We ran r²SCAN on FeRu3 [P63/mmc] and found that its density is 11.38 g/cm³, its energy above competing phases is 102 meV/atom, its cohesive energy is 5.79 eV/atom and its states at Fermi level is 0.71 per eV per atom.

When cubic As4 Nb3 [I-43d] is calculated with r²SCAN+rVV10, the density is 7.94 g/cm³, the energy above competing phases is 415 meV/atom, the cohesive energy is 4.98 eV/atom and the states at Fermi level is 0.73 per eV per atom.

When Co3Sn3As4 [C2/c] is calculated with r²SCAN+rVV10, the density is 7.76 g/cm³, the energy above competing phases is 61 meV/atom, the cohesive energy is 3.88 eV/atom and the states at Fermi level is 0.26 per eV per atom.

We ran r²SCAN on triclinic Al1 Ge3 Mo1 N5 [P1] and found that its density is 5.44 g/cm³, its energy above competing phases is 33 meV/atom, its cohesive energy is 4.98 eV/atom and its states at Fermi level is 0.05 per eV per atom.

When Sb5B24O2N22Br6F [P1] is calculated with rev-vdW-DF2, the density is 3.27 g/cm³ and the energy above competing phases is 28 meV/atom.

We ran r²SCAN on monoclinic Ca1 Cd1 O3 Te1 V1 [P2₁/m] and found that its density is 4.42 g/cm³, its energy above competing phases is 157 meV/atom and its cohesive energy is 4.82 eV/atom.

When rhombohedral Ca1 O1 Zr1 [R3m] is calculated with r²SCAN, the density is 4.62 g/cm³, the energy above competing phases is 209 meV/atom, the cohesive energy is 5.48 eV/atom and the states at Fermi level is 0.37 per eV per atom.

When Ti15CrGa8 [P-6m2] is calculated with r²SCAN, the density is 5.75 g/cm³, the energy above competing phases is 21 meV/atom, the cohesive energy is 4.45 eV/atom and the states at Fermi level is 0.52 per eV per atom.